Calculated properties

HSE06 on r2SCAN geometries predicts that an In atom (neighbours O at 2.04, 2.08, 2.19 and 2.28 Å; nearest metal Ga at 2.83 Å; 1.82 Å from the defect) with the most spin in its sphere at an O vacancy (charge +1; the missing O was bonded to 2 In and 1 Ga; nearest metals In at 1.8 Å, Ga at 2.0 Å, Zn at 3.0 Å, In at 3.1 Å and Ga at 3.4 Å) in amorphous InGaZnO4 with a low mass density of 4.75 g cm⁻³ (remark: not checked against measurements; a learned potential made the glass; this method's Ga and In couplings were 30 to 70% too small in two measured radicals; the isotropic part lacks core polarization; this form is never the stable one in HSE06) has an isotropic part of the ¹¹⁵In hyperfine tensor of 1958 MHz, a smallest-magnitude principal value of the ¹¹⁵In hyperfine tensor of 1866 MHz, a ¹¹⁵In hyperfine coupling tensor principal component (intermediate in magnitude) of 1870 MHz and an A_max(¹¹⁵In) (hyperfine principal value of largest magnitude) of 2138 MHz.
DFT (r2SCAN) gives an In atom (neighbours O at 2.09, 2.10, 2.16, 2.19 and 2.23 Å; nearest metal In at 3.12 Å; 4.32 Å from the defect) at an O vacancy (charge +1; the missing O was bonded to 3 In; nearest metals In at 1.8 Å, In at 2.1 Å, In at 2.3 Å, In at 3.1 Å and Ga at 3.3 Å) in amorphous indium gallium zinc oxide with an atomic ratio of In:Ga:Zn = 2:1:1 (remark: not checked against measurements; a learned potential made the glass; it may ionize in a larger cell; this method's Ga and In couplings were 30 to 70% too small in two measured radicals; the isotropic part lacks core polarization; this form is never the stable one in HSE06) an isotropic part of the ¹¹⁵In hyperfine tensor of 202 MHz, a smallest-magnitude principal value of the ¹¹⁵In hyperfine tensor of 199 MHz, a ¹¹⁵In hyperfine coupling tensor principal component (intermediate in magnitude) of 200 MHz and an A_max(¹¹⁵In) (hyperfine principal value of largest magnitude) of 206 MHz.
HSE06 on r2SCAN geometries predicts that an In atom (neighbours O at 2.13, 2.14, 2.14, 2.14, 2.21 and 2.33 Å; nearest metal Ga at 3.14 Å; 4.87 Å from the defect) at an O vacancy (charge +1; the missing O was bonded to 1 In and 2 Ga; nearest metals Ga at 1.7 Å, In at 1.9 Å, Ga at 2.3 Å, Ga at 3.2 Å and Ga at 3.4 Å) in amorphous In-Ga oxide (In:Ga = 1:5) (remark: not checked against measurements; a learned potential made the glass; this method's Ga and In couplings were 30 to 70% too small in two measured radicals; the isotropic part lacks core polarization; this form is never the stable one in HSE06) has an isotropic part of the ¹¹⁵In hyperfine tensor of 40.7 MHz, a smallest-magnitude principal value of the ¹¹⁵In hyperfine tensor of 38.8 MHz, a ¹¹⁵In hyperfine coupling tensor principal component (intermediate in magnitude) of 39.1 MHz and an A_max(¹¹⁵In) (hyperfine principal value of largest magnitude) of 44.3 MHz.